Calculated properties

gas-phase reaction TaMe5 + H2S → TaMe4(SH) + CH4 by transition-state theory on CCSD(T)//PBE0-D3(BJ) (remark: not checked against measurements; the barrier from the reactants' complex may be much higher) -> base-10 logarithm of the per-molecule reaction rate in s⁻¹ at 200 °C and p(co-reactant) = 100 Pa -1.6, base-10 logarithm of the per-molecule reaction rate in s⁻¹ at 300 °C and p(co-reactant) = 100 Pa -1.1, base-10 logarithm of the per-molecule reaction rate in s⁻¹ at 400 °C and p(co-reactant) = 100 Pa -0.7